Calculated properties

According to LDA, a sheet of BiSeI (space group P21/m) (3 layers) has an ionization potential (IP) of 6.2 eV. Experimentally, BiSeI (Pnma) has an ionisation energy of 6.3 eV (approximate; BiOI contamination observed on sample surface). According to PBEsol, the (100) surface of Rb2MgCl2I2 (space group I4/mmm) (10.2 Å film) has an ionization potential (IP) of 5.5 eV. According to HSE06, M'-GdTaO4 (0 1 0) (film 5.5 angstroms in thickness) has an ionization potential (IP) of 8.5 eV. According to HISS, GaO (0 1 0) (space group Immm) (film 4.0 angstroms in thickness) has an ionization potential (IP) of 6.5 eV. According to HSEsol, AuCoS2 (11-20) (space group P63/mmc) (film 8.3 angstroms in thickness) has an ionization potential (IP) of 6.3 eV. According to PBEsol, K2HOBr (1 0 0) (space group P21/m) (film 12.6 angstroms in thickness) has an ionization potential (IP) of 4.5 eV. At the LDA level, Ag2HgSI2 (1 0 0) (space group Cmc21) (film 6.8 angstroms in thickness) shows an ionization potential (IP) of 6.1 eV. According to mBEEF, an atomically thin sheet of PbAt2 (space group P63mc) (2 monolayers) has an ionization potential (IP) of 6.1 eV. According to r2SCAN, the (010) surface of LaTaN2O (space group Pbcm) (8.4 Å film) has an ionization potential (IP) of 5.3 eV. At the PBEsol level, GaAlP2 (1 0 0) (space group C2/m) (film 19.3 angstroms in thickness) shows an ionization potential (IP) of 4.7 eV. At the r2SCAN+D4 level, a neutral S-on-Te antisite in a sheet of Bi2STeI2 (36-atom cell) (remark: doubtful) shows an ionization potential (IP) of 6.4 eV. At the r2SCAN level, Ga3AlP3Sb (11-20) (space group R3m) (film 4.0 angstroms in thickness) shows an ionization potential (IP) of 5.7 eV. According to PBEsol+U, Ba2CuGe2O7 (1 0 0) (space group P-421m) (film 8.5 angstroms in thickness) has an ionization potential (IP) of 3.8 eV. At the LDA level, the (010) surface of Tl3SeF (space group P21/m) (8.4 Å film) shows an ionization potential (IP) of 4.6 eV. According to LDA, Tl2HgBr4 (0 0 1) (space group C2/m) (film 22.2 angstroms in thickness) has an ionization potential (IP) of 5.9 eV. At the r2SCAN level, SnGeSeTe (11-20) (space group R3m) (film 10.5 angstroms in thickness) shows an ionization potential (IP) of 4.8 eV.